Calculated properties

DFT (PBE) gives Mn2Zn2N (I4/mmm) a maximum local magnetic moment of 2.06 Bohr magnetons, a μ_0M_s of 0.00 T, a Fermi-level spin polarization magnitude of 0.0 % and a min(E_non-FM) − EFM of -106 meV per magnetic atom.
hybrid DFT (HSE06) gives Sm4Ni3WO12 (P-1) (remark: 4f moments left out) a maximum local magnetic moment of 1.69 Bohr magnetons, a μ_0M_s of 0.10 T and a min(E_non-FM) − EFM of -46 meV per magnetic atom.
r2SCAN+U predicts that Co2O3 (R-3c) has a ρ_calc of 6.49 g/cc and a decomposition energy (negative if stable) of 43 meV atom⁻¹. Measurements on Co2O3 (phase not stated) find a density of 5.18 g/cm³ (288 to 298 K).
DFT (PBE) gives YSc4Rh (Cmcm) a ρ_calc of 4.36 g/cc, a decomposition energy (negative if stable) of 50 meV atom⁻¹, a cohesion energy of 4.71 eV/atom and a density of states at the Fermi level of 1.39 per eV per atom.